Compound; Symmetry; System; Theory; Remark; Result; expt.
Li₄AgCl₅ (100) surface; No. 139; 7.5-Å-thick slab; hybrid DFT (HSE06); -; electron affinity 2.70 eV; -
demicheleite-(Cl) (bismuth sulfide chloride); No. 62; neutral vacancy on the S sublattice, cell size N_atoms = 24; DFT-LDA; -; "calculated widest gap near the Fermi level 1.442 eV; calculated gap between filled and empty levels 1.442 eV"; undoped BiSCl (SbSI type, Pnma): band gap = 1.89 eV
hafnium mononitride (10-10) surface; No. 194; 13.6-Å-thick slab; DFT (r2SCAN); -; density of states within about 0.2 eV of the Fermi level 0.312 states/eV per atom; -
Sc₂Ge₂Te₅; No. 164; S dopant on a Te site (next to 6 Ge), substitution level 1/20; DFT-LDA; doubtful: the reference from which the result counts may be unsound; substitution energy -0.33 eV; -
ZrTiC2; Pmmn; (010) surface, 4.8 Å film; DFT-LDA; -; work function 4.47 eV; -
TaSiC₂ (11-20) surface; No. 160; 6.4-Å-thick slab; DFT (PBE); -; ionization energy 4.00 eV; -
Ba₂TiTaO₆; No. 65; N dopant on an O site (next to 2 Ti), substitution level 1/18; SevenNet-l3i5 (machine-learned potential); -; substitution energy 2.80 eV; -
Nb₂CN; No. 166; -; DFT (PBE); doubtful: it includes the strain energy of another functional's geometry; formation energy -0.82 eV per atom; -
MgTe; -; (001) film, about 12 Å thick; HSE06@PBE; -; ionization energy 5.43 eV; -
Li₂Sn₅; No. 127; Au dopant on a Li site, substitution level 1/8; LAK; doubtful; density of states within about 0.4 eV of the Fermi level 0.316 states/eV per atom; -
Bi₂TeSSe; -; ultrathin sheet; r2SCAN+D3(BJ); doubtful: it includes the strain energy of another functional's geometry; formation energy -0.30 eV per atom; -
Pb2STe; C2/m; (010) surface, 4.4 Å film; DFT (PBEsol); -; electron affinity 3.35 eV; -
germanium carbide; No. 194; ultrathin sheet, 3 ML; hybrid DFT (HSE06); -; calculated smallest direct gap 1.433 eV; -
BaPdF4; I4/mcm; neutral Ba vacancy, 24-atom cell, from the pure elements; DFT (PBEsol); doubtful: it includes the strain energy of another functional's geometry; formation energy 9.57 eV; -
TaWMo (110) surface; No. 107; 9.0-Å-thick slab; DFT (PBEsol); -; "mean distance to the nearest neighbour 2.665 Å; distance between the film's outermost nuclei 6.708 Å; shortest distance between two atoms 2.620 Å"; -
In₃Ga₃S₂Se₄; No. 8; -; r2SCAN+D3(BJ); -; calculated band gap 1.17 eV; -
Li₂AgCd; -; thin (100)-oriented layer, thickness ≈ 11 Å, indexed as {110} in the underlying cubic cell, Cu substituted for the outermost Ag; DFT (PBEsol); -; work function 3.66 eV; -
HfNi2Sb; P63/mmc; (10-10) surface, 7.2 Å film; MACE-MPA-0 (machine-learned potential); -; surface energy 1.78 J/m²; -
VNbS₄ (010) surface; No. 65; 8.3-Å-thick slab; DFT (PBE); -; density of states within about 0.2 eV of the Fermi level 0.677 states/eV per atom; -
TiAlN₂; No. 156; -; PET-OMat-S (machine-learned potential); -; volume 11.5 Å³ per atom; -
AuSbTe₂ (11-20) surface; No. 160; 4.1-Å-thick slab; RPBE; -; ionization energy 3.88 eV; -
Al₄N₃P; No. 6; Si dopant on a N site (site 1 of 3), (001) biaxial strain ε∥ = +1.5% (ordered-cell indexing), 1 of 12 sublattice sites; DFT (PBE); doubtful; substitution energy 4.72 eV; -
titanium mononitride; No. 139; neutral vacancy on the N sublattice, -4.5% biaxial (001) strain, 32-atom supercell, N-rich conditions; DFT-LDA; -; formation energy 3.04 eV; -
BiTaN2S; P-6m2; -; PET-MAD-S 1.6 (machine-learned potential); -; bulk modulus 155 GPa; -